Computed values

At the harmonic transition-state theory on RPBE//rev-vdW-DF2 level, CH₃NH₂* dissociation to CH₃NH* + H* over ε-TaN(101̄1) with N termination shows a log10 of the forward rate constant in s⁻¹ (200 °C) of 5.2, a log10 of the forward rate constant in s⁻¹ (300 °C) of 6.5, a log10 of the forward rate constant in s⁻¹ (400 °C) of 7.4, a log10 of the backward rate constant in s⁻¹ (300 °C, per site at unit coverages) of -1.9 and a log10 of the reaction probability per collision from the gas (300 °C) of -0.2.

At the harmonic transition-state theory on r2SCAN+rVV10//rev-vdW-DF2 level, the reaction C2H2* → 2 CH* on Al-terminated γ-TiAl(110) (remark: the same calculation in rev-vdW-DF2 missed its lab check on barriers; the slab's lower magnetic state isn't used) shows a log10 of the forward rate constant in s⁻¹ (200 °C) of 10.1, a log10 of the forward rate constant in s⁻¹ (300 °C) of 10.7, a log10 of the forward rate constant in s⁻¹ (400 °C) of 11.1, a log10 of the backward rate constant in s⁻¹ (300 °C, per site at unit coverages) of 4.6 and a log10 of the reaction probability per collision from the gas (300 °C) of 0.0.

At the harmonic transition-state theory on rev-vdW-DF2 level, the bimolecular step Ti(N(CH₃)₂)2Cl₂(ad) + AlCl₂(ad) → Ti(N(CH₃)₂)2Cl(ad) + AlCl₃(ad) on the Al-terminated Al₃Ti(110) slab (remark: this method missed its lab check on barriers) shows a log10 of the forward rate constant in s⁻¹ (200 °C, per site at unit coverages) of 7.6, a log10 of the forward rate constant in s⁻¹ (300 °C, per site at unit coverages) of 8.5, a log10 of the forward rate constant in s⁻¹ (400 °C, per site at unit coverages) of 9.1 and a log10 of the backward rate constant in s⁻¹ (300 °C, per site at unit coverages) of 6.7.

According to harmonic transition-state theory on optB88-vdW//rev-vdW-DF2, the reaction Ti(CH3)* → Ti* + CH3* on Si-terminated C54-TiSi2(111) (remark: the same calculation in rev-vdW-DF2 missed its lab check on barriers) has a log10 of the forward rate constant in s⁻¹ (200 °C) of 7.4, a log10 of the forward rate constant in s⁻¹ (300 °C) of 8.1, a log10 of the forward rate constant in s⁻¹ (400 °C) of 8.6 and a log10 of the backward rate constant in s⁻¹ (300 °C, per site at unit coverages) of 11.6.

At the harmonic transition-state theory on optB88-vdW//rev-vdW-DF2 level, the loss of one H atom from adsorbed CH₃C(CH)CHC(CH₃)CH₂O to the Ru(101̄1) surface, leaving CH₃C(C)CHC(CH₃)CH₂O* and H* (remark: the same calculation in rev-vdW-DF2 missed its lab check on barriers) shows a log10 of the forward rate constant in s⁻¹ (200 °C) of 9.6, a log10 of the forward rate constant in s⁻¹ (300 °C) of 10.2, a log10 of the forward rate constant in s⁻¹ (400 °C) of 10.7 and a log10 of the backward rate constant in s⁻¹ (300 °C, per site at unit coverages) of 5.6.

According to harmonic transition-state theory on RPBE//rev-vdW-DF2, CH₂N(CH₂)NH₂(ads) → CH₂NCH₂(ads) + NH₂(ads) on Ir(111) has a log10 of the forward rate constant in s⁻¹ (200 °C) of 4.3, a log10 of the forward rate constant in s⁻¹ (300 °C) of 6.2, a log10 of the forward rate constant in s⁻¹ (400 °C) of 7.6 and a log10 of the backward rate constant in s⁻¹ (300 °C, per site at unit coverages) of 0.4.

At the harmonic transition-state theory on RPBE//rev-vdW-DF2 level, the reaction WOCl4* + AlH2* → WOCl3* + AlH2Cl* on W(110) (remark: close to its periodic image, so may depend on the cell's size; the barrier may be far too high, as the path may not begin at the reactant's lowest pose; only an estimate, as no saddle converged) shows a log10 of the forward rate constant in s⁻¹ (200 °C, per site at unit coverages) of 7.3, a log10 of the forward rate constant in s⁻¹ (300 °C, per site at unit coverages) of 8.4, a log10 of the forward rate constant in s⁻¹ (400 °C, per site at unit coverages) of 9.1 and a log10 of the backward rate constant in s⁻¹ (300 °C, per site at unit coverages) of -6.9.

According to harmonic transition-state theory on rev-vdW-DF2, the bond-breaking step MoOCl₄* → MoOCl₃* + Cl* on chlorine-precovered molybdenum (110), 8.0 Cl nm⁻² (lateral cell area: 1.12 nm²) (remark: this method missed its lab check on clean surfaces' barriers; the layer rearranges into a higher form than its reference, and a lower one may exist; an adsorbed state may be short-lived; only an estimate, as no saddle converged; may be too fast, as any rise to the separated fragments isn't counted) has a log10 of the forward rate constant in s⁻¹ (200 °C) of 11.7, a log10 of the forward rate constant in s⁻¹ (300 °C) of 12.2 and a log10 of the forward rate constant in s⁻¹ (400 °C) of 12.5.

At the harmonic transition-state theory on optB88-vdW//rev-vdW-DF2 level, the reaction Al(C2H5)(EtCp)* → Al(EtCp)* + C2H5* on Al/Ni-terminated NiAl(110) (remark: the same calculation in rev-vdW-DF2 missed its lab check on barriers) shows a log10 of the forward rate constant in s⁻¹ (200 °C) of 9.1, a log10 of the forward rate constant in s⁻¹ (300 °C) of 9.6, a log10 of the forward rate constant in s⁻¹ (400 °C) of 9.9 and a log10 of the backward rate constant in s⁻¹ (300 °C, per site at unit coverages) of 9.1.

According to harmonic transition-state theory on r2SCAN+rVV10//rev-vdW-DF2, the reaction Rh(C2H4)2(Cp)* → Rh(cyclo[CCHCHCHCH])(C2H4)2* + H* on Rh(111) precovered with 1.3 (Cp) per nm² (1.57 nm² cell) (remark: the same calculation in rev-vdW-DF2 missed its lab check on clean surfaces' barriers; the slab's lower magnetic state isn't used; may be too fast, as any rise to the separated fragments isn't counted) has a log10 of the forward rate constant in s⁻¹ (200 °C) of 8.5, a log10 of the forward rate constant in s⁻¹ (300 °C) of 9.3 and a log10 of the forward rate constant in s⁻¹ (400 °C) of 9.9.

According to harmonic transition-state theory on RPBE//rev-vdW-DF2, the reaction Ru(chd)(CO)3* → Ru(cyclo[CH2CHCHCHCHCH])(CO)3* + H* on Ru/Si-terminated CsCl-type RuSi(110) (chd: 1,3-cyclohexadiene) (remark: the barrier may be too low, as DFT didn't follow the whole path; the reactant is unbound in this method, so this means little) has a log10 of the forward rate constant in s⁻¹ (200 °C) of 3.4, a log10 of the forward rate constant in s⁻¹ (300 °C) of 5.2 and a log10 of the forward rate constant in s⁻¹ (400 °C) of 6.4.

According to harmonic transition-state theory on rev-vdW-DF2, the reaction SiICH2CHCH2* → SiCH2CHCH2* + I* on Si-terminated NiSi2(111) (remark: this method missed its lab check on barriers) has a log10 of the forward rate constant in s⁻¹ (200 °C) of 10.4, a log10 of the forward rate constant in s⁻¹ (300 °C) of 10.7, a log10 of the forward rate constant in s⁻¹ (400 °C) of 11.0 and a log10 of the backward rate constant in s⁻¹ (300 °C, per site at unit coverages) of 10.6.